According to HSE06, AuUCsTe3 (Cmcm) (+2.4% isotropic strain within the (010) plane) has a magnetic moment of 0.3 μB per atom.
According to PBEsol, VSr2S4 (I4/mmm) has a magnetic moment of 0.1 μB per atom.
According to TPSS, InNiTlF6 (P312) (same cell size and shape as TlNiGaF6) has a magnetic moment of 0.2 μB per atom.
According to r²SCAN+rVV10, MnCa2I6 (R-3) has a magnetic moment of 0.6 μB per atom.
At the r2SCAN level, NiMnBa2As2N (P1) (moments aligned ↑↑↓) shows a magnetic moment of 0.1 μB per atom.
According to HSE06, Hf3MnPd12 (P4/mmm) (+1.5% shear strain between [001] and [110]) has a magnetic moment of 0.3 μB per atom.
At the r2SCAN level, MnLiPO5 (P-1) shows a magnetic moment of 0.0 μB per atom.
At the HSE06+D3(BJ) level, PtFeSe (P-3m1) shows a magnetic moment of 1.1 μB per atom.
According to r2SCAN, HoSe (I4/mmm) has a magnetic moment of 0.0 μB per atom.
According to PBEsol, NpAsTe (P4/nmm) (+2% axial strain in the [001] direction) has a magnetic moment of 1.2 μB per atom.
According to PBEsol+SOC, Fe3CoMnNi (P4mm) (+0.8% biaxial strain in the (001) plane) has a magnetic moment of 1.8 μB per atom.
At the HISS level, Au3Pt3Mn2 (Pmmm) shows a magnetic moment of 1.2 μB per atom.
According to HISS, V3TaTi2C4 (P-3m1) (at 12 GPa) (remark: doubtful: the cell isn't fully relaxed) has a magnetic moment of 0.3 μB per atom.
According to PBEsol, FeIr2Co (Pmmn) (+2% biaxial strain in the (001) plane) (remark: doubtful) has a magnetic moment of 0.6 μB per atom.
At the HSE06 level, wolframite-type MoNiO4 (at 20 GPa) shows a magnetic moment of 0.3 μB per atom.
According to PBEsol, FeLaSe3 (Pnma) (spins antiparallel between neighbouring (110) planes) has a magnetic moment of 0.0 μB per atom.
According to HSE06, NiCo5 (Cmmm) has a magnetic moment of 1.7 μB per atom.
According to r²SCAN+rVV10, CoZnS2 (P-4m2) has a magnetic moment of 0.0 μB per atom.
At the GAM level, Mn4Ni5 (I4/mmm) (remark: not the ground state) shows a magnetic moment of 1.9 μB per atom.
According to HSE06, TaCoNiGa (P42/mmc) (remark: doubtful) has a magnetic moment of 0.5 μB per atom.
When CoY (amorphous) is measured, the saturation moment per atom is 0.3 μB (film, 4.2 K). According to WC, CoY (Cmcm) (same cell size and shape as YAl) has a magnetic moment of 0.3 μB per atom.
According to OFR2, ZnNiPt2 (I4/mmm) (FM) has a magnetic moment of 0.3 μB per atom.
According to r2SCAN, TaWMo2Co12 (P-6m2) (+1% biaxial strain in the (0001) plane) has a magnetic moment of 0.3 μB per atom.
As measured, RuSrO3 (orthorhombic) has a saturation moment per atom of 0.28 μB (low temperature). According to HSE06, RuSrO3 (Imma) has a magnetic moment of 0.4 μB per atom.